DFT results

* Fe<sub>3</sub>CoB<sub>2</sub> (space group Fmm2, orthorhombic), under +1.6% of biaxial strain in the (010) plane ({110} on the underlying tetragonal axes): r2SCAN+rVV10 density of electronic states g(E) within roughly 0.4 eV on either side of the Fermi level 0.550 states/eV per atom, spin polarization near the Fermi level -42.94 %, largest local spin magnetic moment μ<sub>spin</sub> 2.329 μ_B
* TiV<sub>3</sub>Al<sub>2</sub>C<sub>2</sub> (space group P3m1, trigonal), Ga-for-Al substitution (Ga<sub>Al</sub>) (next to 6 Al and 6 V), 1 in 8: LDA (remark: doubtful: it includes the strain energy of another functional's geometry) substitution energy E<sub>sub</sub> -0.08 eV
* HfZrSi<sub>2</sub>O<sub>8</sub> (space group I-4m2, tetragonal), neutral vacant O site (Va<sub>O</sub>) (site 1 of 2), 36-atom cell, from the pure elements: vdW-DF-cx (remark: doubtful: it includes the strain energy of another functional's geometry) formation energy E<sub>f</sub> 5.99 eV
* Sr2MnO4 (space group I4/mmm), Fe substituting for Mn, 1 in 4: LDA lattice parameter a 3.704 Å, c 12.29 Å, average of the 6 shortest interatomic distances from the doping site 1.871 Å, atomic volume change ΔΩ/Ω<sub>0</sub> -0.243 %
* AsP<sub>3</sub> (space group R-3m, rhombohedral): PBE+D3(BJ) density of electronic states g(E) within roughly 0.4 eV on either side of the Fermi level 0.170 states/eV per atom, alloy formation energy referenced to the R-3m phases of arsenic and phosphorus 45.11 meV per atom
* Ni3N (space group P6322), (11-20) surface, 6.9 Å film: GGA-PBE surface formation energy 1.73 J m⁻²
* fluorite CaF<sub>2</sub>(111), 18.8 Å film: GGA-PBEsol (remark: doubtful: it includes the strain energy of another functional's geometry) surface formation energy 0.43 J m⁻²; vs measured: surface energy = 0.45 J/m² (fluorite, single crystal, (111) face, cleavage)
* CuCrBr4 (space group P2/m), sheet, 1 layer: HSE06 magnetic moment 0.50 Bohr magnetons per atom